Formula & Symmetry & System & Theory & Remark & Result \\
\hline
P3Pd7ScSr2 & I-4m2 & V_P⁰ (5-fold site), 26-atom supercell & vdW-DF3-opt2 & - & density of states within about 0.4 eV of the Fermi level 0.428 states/eV per atom \\
AlGa2Y6 & P-62m & Al_Y⁰ (11-fold site), 27-atom supercell & AM05 & - & density of states within about 0.4 eV of the Fermi level 1.154 states/eV per atom \\
Pd4Sb3SnSr2 & P-4m2 & V_Pd⁰ (site 1 of 3), 30-atom supercell & GGA-PBEsol & - & density of states within about 0.4 eV of the Fermi level 0.498 states/eV per atom \\
AgGa2La8 & P-1 & - & r²SCAN & - & density of states within about 0.4 eV of the Fermi level 1.062 states/eV per atom \\
AlGa3Ni3Pd & R3 & Ga_Pd⁰, 32-atom supercell & r²SCAN & - & density of states within about 0.4 eV of the Fermi level 0.227 states/eV per atom \\
BaSi2 & P6/mmm & - & HSE06 & - & density of states within about 0.4 eV of the Fermi level 0.437 states/eV per atom \\
C5Nb2Ti3 & C2/m & H_i⁰, 30-atom supercell & HSE06 & - & density of states within about 0.4 eV of the Fermi level 0.232 states/eV per atom \\
ZrMo2N3 & P63/mcm & B substituting for N, 5.56% B & OFR2 & - & density of states within about 0.4 eV of the Fermi level 0.426 states/eV per atom \\
B2 AlIr & Pm-3m & Mo_Ir, x_Mo = 25% & vdW-DF3-opt2 & - & density of states within about 0.4 eV of the Fermi level 0.643 states/eV per atom \\
ordered ScAs0.5Sb0.5 & P6_3/mmc & As_Sb⁰, 32-atom supercell & r²SCAN & doubtful & density of states within about 0.4 eV of the Fermi level 0.191 states/eV per atom \\
Al2C4Ta3Zr3 & P3m1 & Sn_Al (next to 6 Al, 3 Ta and 3 Zr), substituted fraction x = 1/6 & optB88-vdW & - & density of states within about 0.4 eV of the Fermi level 0.321 states/eV per atom \\
InSnSr2 & Fm-3m & V_Sr⁰, 32-atom supercell & HSE06 & - & density of states within about 0.4 eV of the Fermi level 0.516 states/eV per atom \\
Mo3NbW2 & Cmmm & - & r²SCAN & - & density of states within about 0.4 eV of the Fermi level 0.446 states/eV per atom \\
Hf4S5Se2Te & Cm & As_S (site 2 of 5), substituted fraction x = 1/20 & r2SCAN+rVV10 & - & density of states within about 0.4 eV of the Fermi level 0.086 states/eV per atom \\
AgCu4 & P4/nmm & Co_Cu (site 3 of 4), x_Co = 12.5% & r²SCAN & - & density of states within about 0.4 eV of the Fermi level 0.369 states/eV per atom; spin polarisation near the Fermi level -24.12 %; net spin moment of the cell 1.828 μB; largest spin moment on one atom 2.003 μB \\
Ge7Mn2Y3 & Cmmm & Si_Ge (site 2 of 4), x_Si = 7.14% & HSE06 & - & density of states within about 0.4 eV of the Fermi level 0.398 states/eV per atom \\